## ordered Sn0.5Ge0.5Se0.125S0.125Te0.75 (space group No. 2), biaxial ε_∥ = -1.2%, (001) plane
r²SCAN results
cell volume per atom: 27.6 Å^3/atom

## In2CuSn (space group Fm-3m), at 4 GPa
PET-OMat-S (machine-learned potential) results
cell volume per atom: 22.1 Å^3/atom

## ordered Sr0.5Ca0.5CuAs (space group No. 164), [0001] axis strained uniaxially by +1.5%
PET-OMAD-S (machine-learned potential) results
cell volume per atom: 20.7 Å^3/atom

## SnAg4 (space group No. 12)
r2SCAN+SOC results
cell volume per atom: 18.4 Å^3/atom

## BiSbP2Te6 (space group Cm)
rev-vdW-DF2 results
cell volume per atom: 30.5 Å^3/atom

## Ga2Co3Mn (space group No. 164)
r²SCAN results
cell volume per atom: 11.6 Å^3/atom

## L10-ordered GaMn
GGA-PBEsol results
remark: not the ground state
cell volume per atom: 12.8 Å^3/atom

## Co5Mn4 (space group No. 139)
GGA-PBEsol results
cell volume per atom: 10.9 Å^3/atom

## ordered Mg0.5Cd0.5Pd2Ga (space group No. 123)
GGA-PBEsol results
cell volume per atom: 15.1 Å^3/atom

## AgNa5As2S8 (space group No. 6), [010] axis strained uniaxially by -0.75%
r²SCAN results
cell volume per atom: 25.6 Å^3/atom

## MoWO5 (space group C2/c)
GGA-PBEsol results
cell volume per atom: 12.0 Å^3/atom

## Sn3Au3NiIn2 (space group No. 156)
r²SCAN results
cell volume per atom: 22.7 Å^3/atom